Simulation summary

cassiterite (stannic oxide), (Al_Sn + V_O) complex, charge +1 by DFT-r2SCAN (remark: such values missed their lab check, which had only other elements) -> tin 3d initial-state chemical shift in binding energy, referenced to the perfect lattice and averaged over the 2 atoms in the lower-valued of 2 distinct sets lying 3.2 Å from the centre of the defect 0.32 eV, tin 3d initial-state chemical shift in binding energy, referenced to the perfect lattice and averaged over the 2 atoms in the higher-valued of 2 distinct sets lying 3.2 Å from the centre of the defect 0.97 eV